Simulation summary

r2SCAN with semicore states run on amorphous gallium zinc oxide with an atomic Ga:Zn ratio of 1:2, O atom (bonded to 3 Zn at 1.83 to 1.97 Å), defect-free, quenched sample 4 (remark: such values missed their lab check; a learned potential made the glass) finished: ¹⁷O NMR quadrupolar coupling parameter C_Q = 5.19 MHz
LAK on r2SCAN geometries run on amorphous In-Ga-Zn oxide (In:Ga:Zn = 1:1:2), O atom (bonded to 1 In, 1 Ga and 1 Zn; to 1 In, 1 Ga and 2 Zn without the defect; 3.56 Å from the defect) at an O vacancy (charge +2; the missing O was bonded to 1 Ga and 3 Zn; nearest metals Zn at 2.1 Å, Zn at 2.3 Å, Ga at 2.9 Å, Zn at 2.9 Å and Zn at 3.4 Å) (remark: such values missed their lab check; a learned potential made the glass) finished: ¹⁷O NMR quadrupolar coupling parameter C_Q = 5.73 MHz
ωB97M-V//r2SCAN+rVV10 run on OH adsorbed on GaN(10-10), with one NH2 on each top Ga and one H on each top N, coverage 1.01 per nm², reacted: its O on 1 Ga, H2N came loose from the slab, and in the surface 1 Ga-N bond opened (remark: not checked against measurements; other products may be lower) finished: reactive adsorption energy from the gas (negative if exothermic) = -1.25 eV
r2SCAN ΔSCF on HSE06 geometries run on amorphous Al2O3 on amorphous In3GaZn2O8, O atom (bonded to 3 Al at 1.77 to 1.97 Å; 2.8 Å from the defect's centre; 2.6 Å into the amorphous Al2O3 from the interface) at an O vacancy (charge 0; 4.2 Å into the amorphous Al2O3 from the interface) in a stack (remark: atoms' shifts narrowly missed their lab check; one small model of the interface) finished: O 1s binding energy shift relative to the average inside the defect-free amorphous Al2O3 = 0.05 eV
rev-vdW-DF2 run on (101)-oriented alpha-cristobalite SiO2 with 4.9 Q3 Si-OH surface sites per nm², band of the bend of CH bonded to two C and Hf (mixed with the C-C stretch of CH bonded to two C and Hf; the 3rd highest in wavenumber of 5 such; 8 modes per cell) at the reacting site after the step O-Hf(C5H5)2Cl* + H2O → O-Hf(C5H5)2(OH)* + HCl (earlier: HfCp2Cl2 binds at O-H and loses Cl as HCl), 1.6 nm² cell (remark: such values missed their lab check in r2SCAN+rVV10; the product may have lower forms) finished: intensity-weighted ⟨ν̃_harm⟩ = 1046 cm-1
RPBE//r2SCAN+rVV10 run on S adsorbed on clean Cu(100), coverage 7.9 nm⁻², removal of one surface atom as Cu(g), 1.01 nm² cell (remark: not checked against measurements; an upper bound) finished: energy cost of removal at the easiest site found, with any ligands abstracted from the surface = 3.54 eV
HSE06 on r2SCAN geometries run on α-Ga2O3 (R-3c) with Sn on 3.12% of the Ga sites (1.3×10²¹ cm⁻³), periodic array of neutral dopants, at the undoped r2SCAN lattice, no spin-orbit coupling (remark: this method missed its lab check) finished: calculated energy gap change of the dopant-free host with an equal number of excess electrons in a homogeneous neutralizing background = -0.138 eV, optical effective mass m*_opt of the dopant-free host with as many extra electrons and a uniform neutralizing background = 0.411 m₀, unscreened plasma frequency of the undoped host with the same number of electrons in a jellium background = 2.08 eV
DD-RSH-CAM run on ordered In0.75Al0.25As in P-43m, manganese-for-indium substitution, an ordered alloy finished: shortest Mn–As bond length, q = 0 = 2.57 Å, off-center displacement of Mn (charge state 0) = 0.01 Å, shortest Mn–As bond length, q = -1 = 2.57 Å, off-center displacement of Mn (charge state -1) = 0.01 Å
DD-r2SCAN run on 4H-SiC in P63mc, O on C's site next to a vacancy of C, on the hexagonal site of C and the quasi-cubic site of C, net spin 1 μB at charge +1 and 0 μB at charge 0 (remark: such values missed their lab check) finished: reorganisation energy λ for q = +1, starting at the q = 0 equilibrium geometry = 0.50 eV, HR factor, q = +1, starting at the q = 0 geometry = 10, effective mode energy in charge state +1, one-dimensional +1/0 configuration coordinate = 44 meV, reorganisation energy λ for q = 0, starting at the q = +1 equilibrium geometry = 0.56 eV, HR factor, q = 0, starting at the q = +1 geometry = 10, effective mode energy in charge state 0, one-dimensional +1/0 configuration coordinate = 51 meV
r²SCAN run on amorphous multicomponent oxide with In, Ga and Zn cations in a mole ratio of 2:3:1, In atom (with a share of the trapped electrons; neighbours O at 2.13, 2.16, 2.41 and 2.50 Å; nearest metal In at 2.92 Å; 2.57 Å from the defect) at interstitial H (charge -1; as a hydroxyl; nearest metals Ga at 2.4 Å, Ga at 2.5 Å, In at 2.6 Å, Ga at 2.7 Å and In at 2.9 Å) (remark: a learned potential made the glass; it may ionize in a larger cell; metals trap two of the electrons, and in HSE06 such forms are almost never as stable as charge +1) finished: gain ΔN_s in sphere-integrated s-state occupation, referenced to the same atom in the defect-free system = 0.22
r²SCAN run on 2H-WS2 in P63/mmc, C on S's site next to N on S's site, 2H polytype, at the measured lattice, charge -1, C3v symmetry, local vibrational mode: the 2nd highest of 4, shared by the defect's C and N finished: harmonic wavenumber ν̃ = 656 cm-1, localised-mode wavenumber in the harmonic approximation for ¹⁵N rather than ¹⁴N on the defect's N site = 648 cm-1, harmonic vibrational wavenumber after ¹²C → ¹³C isotopic substitution of the defect's C = 642 cm-1
r²SCAN run on Y-doped wurtzite AlN with Y on 33.3% of cation sites, (0001) film at +2% biaxial strain, one quasi-random Al32Y16N48 cell, lowest unconstrained path found for polarization reversal in 48 formula units (remark: not checked against measurements) finished: polarisation switching barrier = 30.3 meV per formula unit
HSE run on 2H-AlN, carbon-for-nitrogen substitution complexed with a lithium-for-aluminum substitution, charge 0, spin 1/2, about Cs symmetry, nucleus: Al with 4 N at 1.86 to 2.04 Å, 3.21 Å from the atom with the most spin, mean of 2 alike (remark: this charge is never the stable one; the isotropic part lacks core polarization) finished: ²⁷Al principal hyperfine constant A_ii (smallest in magnitude) = 25.5 MHz, intermediate-magnitude principal value of the ²⁷Al hyperfine tensor = 25.7 MHz, largest-magnitude principal component of A(²⁷Al) = 35.5 MHz
GGA-PBEsol run on W(110), with half a layer of O in threefold hollows (2×1), band of the antisymmetric W-O stretch of O bonded to Si and three W (the lower in wavenumber of 2 such; one mode per cell) at the reacting site after the step SiMe3(NMe2) → SiMe3* + NMe2*, 1.1 nm² cell (remark: not checked against measurements; the product may have lower forms) finished: infrared band strength per cell for out-of-plane polarisation = 0.0 km/mol
transition-state theory on RPBE with PBEsol's prefactor run on single gold atom on the (10-10) face of ruthenium (remark: the same calculation in r2SCAN+rVV10 missed its lab check on barriers; the program warned about an electronic state; the slab's magnetism may be an artefact) finished: single-path hopping rate in the second most favorable direction at 25 °C = 210000 s⁻¹, single-path hopping rate in the second most favorable direction at 100 °C = 5.1e+06 s⁻¹, single-path hopping rate in the second most favorable direction at 250 °C = 1.9e+08 s⁻¹, single-path hopping rate in the second most favorable direction at 400 °C = 1.4e+09 s⁻¹
r²SCAN run on amorphous indium zinc oxide with an atomic In:Zn ratio of 1:3, 11 O atoms (those within 4 Å of the defect) at an O vacancy (charge +2; the missing O was bonded to 1 In and 3 Zn; nearest metals Zn at 2.2 Å, Zn at 2.2 Å, In at 2.6 Å, Zn at 2.6 Å and Zn at 3.5 Å) (remark: not checked against measurements; a learned potential made the glass; without the cell's charged background, about 0.2 eV higher per unit of positive charge) finished: average initial-state O 1s core-level binding energy shift relative to the same atoms in the defect-free structure = 0.26 eV
r²SCAN run on amorphous In-Zn oxide (In:Zn = 1:1), In atom (with a share of the trapped electrons; neighbours O at 2.13, 2.17, 2.19 and 2.45 Å; nearest metal Zn at 2.73 Å; 1.84 Å from the defect) at an O vacancy (charge 0; the missing O was bonded to 2 In and 2 Zn; nearest metals Zn at 1.7 Å, In at 1.8 Å, In at 2.1 Å, Zn at 2.3 Å and Zn at 3.0 Å) (remark: such values missed their lab check, which had only other elements; a learned potential made the glass) finished: ¹¹⁵In quadrupolar coupling constant C_Q = -267 MHz, quadrupolar asymmetry = 0.33
binary-encounter-Bethe (BEB) theory on G0W0 levels//ωB97X-D3(BJ) run on gaseous TaF4(NHMe), name: tetrafluoro(methylamido)tantalum (remark: not checked against measurements) finished: total electron-impact ionization cross section at 12 eV = 0.123 Å², total electron-impact ionization cross section at 15 eV = 0.506 Å², total electron-impact ionization cross section at 20 eV = 2.84 Å², total electron-impact ionization cross section at 30 eV = 7.11 Å², total electron-impact ionization cross section at 50 eV = 11.4 Å², total electron-impact ionization cross section at 70 eV = 13.1 Å²
HSE06 on r2SCAN geometries run on amorphous In-Zn oxide (In:Zn = 1:2), O atom (bonded to 2 In and 2 Zn; 2.94 Å from the defect) at interstitial H (charge +1; as a hydroxyl; nearest metals Zn at 2.4 Å, Zn at 2.5 Å, Zn at 2.5 Å, In at 2.6 Å and Zn at 2.6 Å) (remark: such values missed their lab check; a learned potential made the glass) finished: ¹⁷O NMR quadrupolar coupling parameter C_Q = 2.06 MHz
PBE0-D3(BJ) on r2SCAN+rVV10 geometries run on amorphous InGaZnO4, reaction Ga-O + H2O → Ga-OH + H-O of one molecule with one Ga-O bond, at one 1.84 Å bond picked as typical, with the attacked Ga bonded to 4 O, and the leaving O to 2 Ga and 1 Zn at angles of 115° and 122° to the bond (remark: a learned potential made the glass; the attacked bond doesn't fully break; a higher saddle may lie on the way) finished: calculated Γ-point band gap of the cell at the transition state = 3.36 eV
GGA-PBEsol run on bare α-Al2O3(0001), band of the Si-O stretch of O bonded to three Al and Si (mixed with the symmetric Al-O stretch of O bonded to three Al and Si; one mode per cell) at the reacting site after the step SiMe2(NMe2)2 → SiMe2(NMe2)* + NMe2*, 1.4 nm² cell (remark: such values missed their lab check in r2SCAN+rVV10; other bonds also changed, which the equation doesn't show; the product may have lower forms) finished: band position (harmonic approximation) = 758 cm-1
r²SCAN run on lithium tantalum oxide (LiTaO3) in R3c, mode I cleavage on (10-11), LiNbO3-type structure, a corrugated cut whose sides interlock by 0.60 Å, with O outermost on both sides (remark: this cut was chosen for its relaxed work, and a flat one may break fewer bonds) finished: cleavage stress σ at an opening of 1.05 Å (unrelaxed) = 30.8 GPa, cleavage stress σ at an opening of 1.4 Å (unrelaxed) = 23.5 GPa, cleavage stress σ at an opening of 1.9 Å (unrelaxed) = 14.2 GPa, cleavage stress σ at an opening of 2.6 Å (unrelaxed) = 6.04 GPa, cleavage stress σ at an opening of 3.6 Å (unrelaxed) = 1.64 GPa
HSE run on hexagonal La2O3, lithium-for-lanthanum substitution (remark: this charge state isn't settled) finished: shortest Li–O bond length, q = -2 = 2.05 Å, off-center displacement of Li (charge state -2) = 0.75 Å
RPBE//r2SCAN+rVV10 run on O adsorbed on clean Ag(100), coverage 24.1 nm⁻², reaction O(g) → O(surface), 1.33 nm² cell (remark: r2SCAN+rVV10 missed its lab check; a rebuilt layer, which a real surface needn't reach; the slab may be too thin) finished: ΔE_r averaged over coverage from 0 to this value = -2.93 eV
ωB97X-D3(BJ) run on the gas-phase ligand exchange AlH(CH3CH(CH3)O)(CH3) + AlH3 → AlH2(CH3CH(CH3)O) + AlH2(CH3) finished: molar reaction entropy Δ_rS at T = 298 K and p = 1 bar = 22.0 J/(mol K), ZPE contribution to the enthalpy of reaction = 1.6 kJ mol⁻¹
r2SCAN+rVV10 run on otherwise H-terminated Si(110), band of the Ge-H stretch of GeH bonded to Ge and two Si (one mode per cell) at the reacting site before the step CH3* + H* → CH4(g) (at two bonded surface atoms (Ge-CH3 and Ge-H)), 1.3 nm² cell finished: d_avg of the bonds involved in the stretching mode = 1.542 Å, Cartesian harmonic force constant k coupling the two atoms along their bond = 14.7 eV/Å²
TASK on r2SCAN geometries run on Zn2SnO4 (P4122) with F on 6.25% of the O sites (3.1×10²¹ cm⁻³), periodic array of neutral dopants, site beside 3 Zn and 1 Sn, at the undoped r2SCAN lattice, site symmetry 1, no spin-orbit coupling (remark: not checked against measurements; another form is close in energy, and other methods may prefer it) finished: Fermi level position above the CBM (pristine host, same electron density, compensating jellium) = 1.843 eV
r2SCAN with half a core hole run on amorphous indium gallium oxide with an atomic In:Ga ratio of 1:5, O atom (neighbours Ga at 1.84 Å (which has 4 O), Ga at 1.93 Å (6 O), Ga at 1.93 Å (5 O); 3.26 Å from the defect) at an O vacancy (charge 0; the missing O was bonded to 1 In and 3 Ga; nearest metals Ga at 1.3 Å, In at 2.2 Å, Ga at 2.4 Å, Ga at 3.0 Å and In at 3.5 Å), 1 eV broadening, energy scale calibrated to ZnO's measured peak (remark: such values missed their lab check; a learned potential made the glass) finished: O K-edge absorption threshold (taken at a cross-section of 0.25 Mb) = 532.81 eV, centre of gravity of the oxygen K-edge X-ray absorption spectrum over 528–548 eV = 539.43 eV, E_peak (O K-edge XAS, peak 1 of 4) = 534.9 eV, energy of the 2nd of 4 maxima in the oxygen K-edge X-ray absorption spectrum = 536.7 eV, O K-edge XAS peak energy E_peak (3rd of 4) = 538.5 eV, O K-edge XAS peak position (4th of 4 peaks) = 542.2 eV
DD-RSH-CAM run on ordered Mg0.25Zn0.75Se in P-43m, phosphorus-for-magnesium substitution, an ordered alloy (remark: a charge may not be stable) finished: (3+/2+) level relative to the valence band maximum = 0.92 eV, (3+/2+) level's depth below the conduction band minimum = 2.45 eV, (2+/+) level relative to the valence band maximum = 1.05 eV, (2+/+) level's depth below the conduction band minimum = 2.32 eV, (−/2−) level relative to the valence band maximum = 3.37 eV, (−/2−) level's depth below the conduction band minimum = 0.00 eV
PBEsol on r2SCAN geometries run on (100)-oriented Ge slab with a 2×1 reconstruction and every dimer atom singly terminated by Cl, one impact of a neutral 25 eV Ar atom, incident along the normal, on a line that passes 0.90 Å from Cl 2.0 Å above the top and 0.65 Å from Ge at the top, slab at 0 K (remark: not checked against measurements; one trajectory, not a mean) finished: net energy change of the relaxed slab plus any departed species at rest, relative to the pristine slab and the free projectile = 1.48 eV
r2SCAN+rVV10 run on aluminum-doped HfO2, antipolar orthorhombic phase (Pbca), 12.5% of cation sites doped, 3.12% of oxygen sites vacant as compensation, clamped to the polar phase's (111) plane at 0% biaxial strain, in its own lowest orientation, one quasi-random Hf28Al4O62 cell finished: unit-cell volume per cation site = 32.42 Å³, (σ_xx + σ_yy)/2 with z along the plane normal, tensile positive = 3.3 GPa
DD-r2SCAN run on baddeleyite-type HfO2, sulfur-for-oxygen substitution complexed with the fluorine interstitial, in its lowest form at each charge (remark: not checked against measurements) finished: relaxation volume in charge state +1 with the Fermi level at the valence band maximum = 16.1 Å³, relaxation volume in charge state +1 with the Fermi level at the conduction band minimum = 17.4 Å³, strain derivative of the defect formation energy, dE_f/dε, for biaxial tension in the (001) plane, q = +1, E_F at the VBM = -111 meV/%, dE^f/dε under [100] uniaxial tension, charge state +1, E_F = E_V = -84 meV/%